Computed values

gas-phase dissociative electron attachment e⁻ + BCl(OEt) → BCl⁻ + OEt by B2GP-PLYP-D3(BJ)//ωB97X-D3(BJ) (remark: not checked against measurements; a structure keeps a stray imaginary mode) => thermochemical threshold energy at 0 K 4.32 eV
the gas-phase dissociative ionization e⁻ + SiMe3Cl → SiMe2Cl + CH3⁺ + 2 e⁻ by ωB97M-V//ωB97X-D3(BJ) (remark: not checked against measurements) => thermochemical threshold energy at 0 K 13.77 eV
TiF₄⁻ formation from gaseous TiF₄(OH₂) by electron-induced dipolar dissociation with loss of H₂O⁺ by ωB97M-V//ωB97X-D3(BJ) (remark: not checked against measurements) => thermochemical threshold energy at 0 K 11.20 eV
electron-impact ion-pair formation from gas-phase B(SiH₃)Cl₂ giving B(SiH₃)Cl⁺ and Cl⁻ by CCSD(T)//ωB97X-D3(BJ) (remark: not checked against measurements) => thermochemical threshold energy at 0 K 8.33 eV
gas-phase dissociative ionization e⁻ + TiCpH → TiH⁺ + Cp + 2 e⁻ by ωB97M-V//ωB97X-D3(BJ) (remark: not checked against measurements; unsure, as CCSD(T) disagrees) => thermochemical threshold energy at 0 K 10.87 eV
Cl⁺ fragment ion production via e⁻ + NbCl₅(OH₂) → NbCl₄(OH₂) + Cl⁺ + 2e⁻ in the gas phase by B2GP-PLYP-D3(BJ)//ωB97X-D3(BJ) (remark: not checked against measurements) => thermochemical threshold energy at 0 K 15.89 eV
gas-phase ion-pair formation e⁻ + Si(iPr)Cl3 → Si(iPr)Cl2⁺ + Cl⁻ + e⁻ by B2GP-PLYP-D3(BJ)//ωB97X-D3(BJ) (remark: not checked against measurements) => thermochemical threshold energy at 0 K 8.29 eV
gas-phase negative ion formation via e⁻ + CHBr → CBr + H⁻ by CCSD(T)//ωB97X-D3(BJ) (remark: not checked against measurements; a ground state's spin is unsure; spin-contaminated) => thermochemical threshold energy at 0 K 2.65 eV
dissociative ionization of gas-phase TeCl₃ by electron impact to give TeCl₂⁺ + Cl + 2e⁻ by ωB97M-V//ωB97X-D3(BJ) (remark: not checked against measurements) => thermochemical threshold energy at 0 K 10.35 eV
gas-phase dissociative electron attachment e⁻ + Htfac → tfac + H⁻, parent molecule: trifluoroacetylacetone (enol), tfac: the neutral radical of the trifluoroacetylacetonato ligand by r²SCAN-D4//ωB97X-D3(BJ) (remark: not checked against measurements) => thermochemical threshold energy at 0 K 3.29 eV
the gas-phase dissociative electron attachment e⁻ + GeCl3(OH) → GeCl2(OH)⁻ + Cl by PBE0-D3(BJ)//ωB97X-D3(BJ) (remark: not checked against measurements) => thermochemical threshold energy at 0 K 0.40 eV
gas-phase dissociative electron attachment e⁻ + GeMe(OH) → GeMe⁻ + OH by r²SCAN-D4//ωB97X-D3(BJ) (remark: not checked against measurements) => thermochemical threshold energy at 0 K 3.36 eV
gas-phase ion-pair formation e⁻ + Rh(C5Me5)(CO)2 → Rh(CO)2⁻ + C5Me5⁺ + e⁻ by ωB97M-V//ωB97X-D3(BJ) (remark: not checked against measurements; far from the other functionals) => thermochemical threshold energy at 0 K 8.69 eV
the gas-phase dissociative electron attachment e⁻ + GeCl4(NH3) → GeCl4⁻ + NH3 by B2GP-PLYP-D3(BJ)//ωB97X-D3(BJ) (remark: not checked against measurements) => thermochemical threshold energy at 0 K -1.73 eV
the gas-phase ion-pair formation e⁻ + EtOH → CH2OH⁺ + CH3⁻ + e⁻, parent molecule: ethanol by ωB97M-V//ωB97X-D3(BJ) (remark: not checked against measurements) => thermochemical threshold energy at 0 K 11.10 eV
dissociative ionization of gas-phase B₂Cl₄ by electron impact to give BCl₂BCl⁺ + Cl + 2e⁻, parent molecule: diboron tetrachloride by r²SCAN-D4//ωB97X-D3(BJ) (remark: not checked against measurements) => thermochemical threshold energy at 0 K 12.32 eV
gas-phase dissociative electron attachment e⁻ + Pt(acac)2 → Pt(acac)⁻ + acac, acac: acetylacetonato by ωB97M-V//ωB97X-D3(BJ) (remark: not checked against measurements) => thermochemical threshold energy at 0 K 3.65 eV
the gas-phase dissociative ionization e⁻ + Ge(SH)2 → Ge(SH) + SH⁺ + 2 e⁻ by ωB97M-V//ωB97X-D3(BJ) (remark: not checked against measurements) => thermochemical threshold energy at 0 K 13.63 eV
dissociative electron capture by gaseous SiHFBrI to give SiFBrI⁻ and atomic hydrogen by ωB97M-V//ωB97X-D3(BJ) (remark: not checked against measurements) => thermochemical threshold energy at 0 K 0.66 eV
gas-phase dissociative electron attachment e⁻ + WCl5(PMe3) → WCl4(PMe3)⁻ + Cl by PBE0-D3(BJ)//ωB97X-D3(BJ) (remark: not checked against measurements) => thermochemical threshold energy at 0 K 0.70 eV
the gas-phase dissociative electron attachment e⁻ + Al(CF3) → Al⁻ + CF3 by PBE0-D3(BJ)//ωB97X-D3(BJ) (remark: not checked against measurements) => thermochemical threshold energy at 0 K 2.35 eV
gas-phase dissociative ionization e⁻ + SiMe2(NMe2)2 → SiMe(NMe2)2 + CH3⁺ + 2 e⁻ by CCSD(T)//ωB97X-D3(BJ) (remark: not checked against measurements) => thermochemical threshold energy at 0 K 13.72 eV
gas-phase negative ion formation via e⁻ + RuFCl₃ → RuFCl₂ + Cl⁻ by r²SCAN-D4//ωB97X-D3(BJ) (remark: not checked against measurements; a ground state's spin is unsure) => thermochemical threshold energy at 0 K -1.11 eV
the gas-phase dissociative electron attachment e⁻ + 1,3-C4H6 → CH2CHCHCH + H⁻, parent molecule: 1,3-butadiene by B2GP-PLYP-D3(BJ)//ωB97X-D3(BJ) (remark: not checked against measurements) => thermochemical threshold energy at 0 K 4.23 eV